We ran r2SCAN+rVV10 on YRe2GeC [Cmcm] (remark: doubtful: it includes the strain energy of another functional's geometry) and found that its enthalpy of formation is -0.37 eV atom⁻¹.